Computed values

Q: What does PBEsol+SOC give for Al4Fe3Mn2 (P-3m1) (at 4 GPa)?
A: The density of states within about 0.2 eV of the Fermi level is 0.860 states/eV per atom, the largest spin moment on one atom is 1.631 μB and the largest orbital moment on one atom, in size is 0.042 μB.

Q: What does r2SCAN give for Al5Co4Ir (P4/mmm)?
A: The volume is 11.7 Å³ per atom.

Task: estimate the r2SCAN result for La3YO6 (R-3).
Answer: formation energy -3.71 eV per atom

Task: estimate the PBEsol+SOC result for MoCo3Si2 (P4/mmm) (on the lattice of MoRu3Si2).
Answer: density of states within about 0.2 eV of the Fermi level 0.656 states/eV per atom, largest spin moment on one atom 0.747 μB and largest orbital moment on one atom, in size 0.022 μB

Task: estimate the mTASK result for Fe2MnNb3 (P4/mmm).
Answer: density of states within about 0.2 eV of the Fermi level 0.619 states/eV per atom, spin polarisation near the Fermi level 28.23 % and largest spin moment on one atom 3.054 μB

Task: estimate the rev-vdW-DF2 result for Pt2MoSe6 (C2/m).
Answer: magnetic moment 0.17 μB per atom

Q: What does PBEsol give for Al2HfF8 (C2/m) (on the lattice of HfGa2F8)?
A: The hole mass (harmonic mean over directions) is 1.615 m_e, the shear modulus (Hill average) is 28.69 GPa, the Young's modulus (Hill average) is 70.36 GPa, the Poisson's ratio (Hill average) is 0.226 and the longitudinal speed of sound in a polycrystal is 4.469 km/s.

Task: estimate the WC result for CdTl2SiS4 (I-42m).
Answer: electron effective mass 0.37 electron masses

Q: What does r2SCAN give for AlCo2Si (Fm-3m) (spins ferromagnetic)?
A: The formation energy is -0.53 eV per atom.

Task: estimate the TASK result for CTe2 (Pbcn) (-1.2% biaxial strain in the (001) plane).
Answer: calculated band gap 1.52 eV

Q: What does AM05 give for Sr10N4SeS3 (P1) (-1% biaxial strain in the (010) plane)?
A: The hole mass (harmonic mean over directions) is 1.944 m_e.

Q: What does TM give for NbMo2Se4Te2 (P-6m2) (-0.8% uniaxial strain along [11-20])?
A: The density of states within about 0.2 eV of the Fermi level is 0.384 states/eV per atom, the spin polarisation near the Fermi level is -5.28 % and the largest spin moment on one atom is 0.277 μB.

Task: estimate the PET-OMat-S (machine-learned potential) result for CaInSn (P63/mmc) (at 2 GPa).
Answer: volume 26.5 Å³ per atom

Task: estimate the PET-MAD-S 1.6 (machine-learned potential) result for HgMg4SSe4 (R3m) (remark: without LO-TO splitting).
Answer: highest zone-center phonon 371 cm⁻¹

Task: estimate the SevenNet-l3i5 (machine-learned potential) result for ScYCs2Se4 (P-3m1).
Answer: bulk modulus 34 GPa

Q: What does PET-MAD-S 1.6 (machine-learned potential) give for ZrHfC2 (P4/mmm)?
A: The volume is 12.8 Å³ per atom.

Task: estimate the r2SCAN result for CdLi2SiTe4 (P1).
Answer: calculated band gap 1.22 eV

Q: What does r2SCAN give for WTe3 (Cmcm) (on the lattice of NbTe3)?
A: The calculated band gap is 0.00 eV.

Task: estimate the rigid-ion Morse (force field) result for SnCoO3 (R-3) (-3% uniaxial strain along [0001], other dimensions held).
Answer: energy relative to the unstrained cell 7.427 meV/atom and uniaxial stress, positive in tension -7.037 GPa

Q: What does rev-vdW-DF2 give for MoWSn2Se8 (P3m1) (+4.5% shear strain between [0001] and [1-100])?
A: The density of states within about 0.4 eV of the Fermi level is 0.293 states/eV per atom, the energy relative to the unstrained cell is 1.159 meV/atom and the shear stress is 0.339 GPa.

Task: estimate the DD-r²SCANH result for HgI (I4/mmm) (-3% biaxial strain in the (001) plane).
Answer: calculated smallest direct gap 2.724 eV

Task: estimate the SG4 result for InIr7 (Fm-3m).
Answer: bulk modulus 342 GPa

Q: What does rSCAN give for Mo3TiS2Te6 (P3m1) (at 3 GPa)?
A: The density of states within about 0.4 eV of the Fermi level is 0.294 states/eV per atom.

Q: What does r2SCAN give for NaAlSe2 (I-42d) (-1.6% uniaxial strain along [110])?
A: The hole mass (harmonic mean over directions) is 0.640 m_e, the energy relative to the unstrained cell is 0.248 meV/atom and the uniaxial stress, positive in tension is -0.192 GPa.

Q: What does MACE-MPA-0 (machine-learned potential) give for PbZn4S3Se2 (R3m)?
A: The formation energy is -0.65 eV per atom.

Task: estimate the r2SCAN result for Ni2CuPtFe (Pm) (Pm order with 43% unlike pairs).
Answer: magnetic moment 0.91 μB per atom

Task: estimate the HSE06 result for Ba4Ge2N4Br2ICl (P1).
Answer: calculated band gap 3.93 eV

Q: What does HSE06 give for In2W3O12 (Pbcn)?
A: The calculated smallest direct gap is 6.247 eV.

Task: estimate the PET-OMat-S (machine-learned potential) result for ZnRu3Si2 (P4/mmm) (remark: without LO-TO splitting).
Answer: highest zone-center phonon 367 cm⁻¹

Task: estimate the EAM (force field) result for NiPtFe4 (P6/mmm) (+2% biaxial strain in the (0001) plane).
Answer: volume 11.8 Å³ per atom

Q: What does PBEsol give for Ca7As3O2 (I4/mmm) (remark: without LO-TO splitting)?
A: The highest zone-center phonon is 397 cm⁻¹.

Q: What does SevenNet-l3i5 (machine-learned potential) give for Lu2NO (R-3m)?
A: The bulk modulus is 182 GPa.